Mg4Pt2In3 (#12) | r2SCAN | V_zz(Pt): -7.65 ×10²¹ V/m² | electric field gradient asymmetry η at the platinum nucleus: 0.61
SrIrO3 (#15) | r2SCAN | magnitude of the Ir spin magnetic moment with spin-orbit coupling: 0.21 μB | net μ_spin (SOC): 0.44 μB per formula unit
In0.375Al0.25Ga0.375N/InAlN (31.25% In) heterojunction grown on In0.25Ga0.75N(0001) | HSE06 + spin-orbit coupling (remark: this method failed a lab check: barrier for holes) | VBO (In0.375Al0.25Ga0.375N relative to In0.3125Al0.6875N): 0.266 eV
LaIrSb (#109) | r2SCAN+rVV10 | modulus of the iridium nuclear quadrupole coupling e²Qq/h: 702 MHz | highest zero-field quadrupole resonance frequency of the Ir nuclei: 358 MHz
PaU2S6 (#71) | r2SCAN | S 3p electron count per atom (filled states): 4.4 | sulfur 3p band centre (filled states only, Fermi level at zero): -3.58 eV
RbAg2IrCl6 (#148) | r2SCAN+rVV10 | V_zz(Ir): 0.66 ×10²¹ V/m² | electric field gradient asymmetry η at the iridium nucleus: 0.00 | modulus of the iridium nuclear quadrupole coupling e²Qq/h: 13.0 MHz | highest zero-field quadrupole resonance frequency of the Ir nuclei: 6.48 MHz
NiPd3Ga (#12) | r2SCAN | modulus of the gallium nuclear quadrupole coupling e²Qq/h: 18.8 MHz | highest zero-field quadrupole resonance frequency of the Ga nuclei: 10.3 MHz
β-HfB2O5 | r2SCAN | polaron-renormalized electron effective mass: 7.0 mₑ
Pb3BiV3O12 (#9), on the r2SCAN structure | G0W0@r2SCAN, plus r2SCAN's shift by spin-orbit coupling | calculated bandgap energy: 3.91 eV
CaV4O10 (Pmm2) | r2SCAN | atomic volume: 12.8 Å³/atom
Mo3Te2Se2S2 (#156), valence-band holes | HSE06 + spin-orbit coupling | maximum power factor divided by relaxation time at 300 K: 0.86 ×10¹⁰ W/(m K² s) | maximum power factor divided by relaxation time at 600 K: 1.4 ×10¹⁰ W/(m K² s) | maximum power factor divided by relaxation time at 900 K: 1.7 ×10¹⁰ W/(m K² s)
NpNCl (#166) | r2SCAN+rVV10 | calculated bandgap energy: 0.31 eV
Li2Sc2Au2InAl (#115) | r2SCAN | modulus of the gold nuclear quadrupole coupling e²Qq/h: 95.3 MHz | highest zero-field quadrupole resonance frequency of the Au nuclei: 54.4 MHz
Sr3V2O3S4 (#173) | r2SCAN | rms displacement of S along c at 298 K: 0.094 angstrom | rms thermal displacement of S atoms normal to the c axis at 298 K: 0.114 angstrom
La7IrI12 (#148) | r2SCAN+rVV10 | V_zz(Ir): 46.4 ×10²¹ V/m² | electric field gradient asymmetry η at the iridium nucleus: 0.25 | modulus of the iridium nuclear quadrupole coupling e²Qq/h: 916 MHz | highest zero-field quadrupole resonance frequency of the Ir nuclei: 463 MHz
RbCoUS3 (#63) | r2SCAN | Co 3d contribution to N(E_F) in states per eV per Co atom: 0.18 | U 6d contribution to N(E_F) in states per eV per U atom: 0.12 | U 5f contribution to N(E_F) in states per eV per U atom: 1.06 | S 3p contribution to N(E_F) in states per eV per S atom: 0.044
FeAu2 (#139), gold-197 Mössbauer spectra | r2SCAN | quadrupole splitting (QS) at the Au site: 0.33 mm/s | V_zz(Au): 3.10 ×10²¹ V/m² | electric field gradient asymmetry η at the gold nucleus: 0.00
YNb2Pd9 (P4/mmm) | r2SCAN + spin-orbit coupling | orbital moment per Nb atom (M ∥ c): -0.040 μB
Ag2Au2Ga3 (C2/m) | r2SCAN | V_zz(Au): 6.66 ×10²¹ V/m² | electric field gradient asymmetry η at the gold nucleus: 0.04 | modulus of the gold nuclear quadrupole coupling e²Qq/h: 88.0 MHz | highest zero-field quadrupole resonance frequency of the Au nuclei: 44.0 MHz
HfZrMnCo (#99) | r2SCAN + spin-orbit coupling | magnetic anisotropy constant K: 2.65 MJ/m³ | magnetocrystalline anisotropy energy: 0.57 meV per magnetic atom
HgCd3As2Br2 (#51) | r2SCAN+rVV10 | V_zz(Hg): -79.6 ×10²¹ V/m² | electric field gradient asymmetry η at the mercury nucleus: 0.03 | modulus of the mercury nuclear quadrupole coupling e²Qq/h: 745 MHz | highest zero-field quadrupole resonance frequency of the Hg nuclei: 373 MHz
Ag2Au3Zn2 (#71) | r2SCAN | electric field gradient asymmetry η at the silver nucleus: 0.33
VFe4AlSi2 (#166), valence-band holes | HSE06 + spin-orbit coupling | thermoelectric power (TEP) at 600 K with doping of 1e+18 per cubic centimetre: 682 μV K⁻¹ | thermoelectric power (TEP) at 600 K with doping of 1e+19 per cubic centimetre: 485 μV K⁻¹ | thermoelectric power (TEP) at 600 K with doping of 1e+20 per cubic centimetre: 292 μV K⁻¹ | thermoelectric power (TEP) at 600 K with doping of 1e+21 per cubic centimetre: 126 μV K⁻¹
Sr2IrZn7 (P-4m2), 193Ir Mössbauer spectrum | r2SCAN | quadrupole splitting (QS) at the Ir site: -0.72 mm/s | V_zz(Ir): -4.65 ×10²¹ V/m² | electric field gradient asymmetry η at the iridium nucleus: 0.00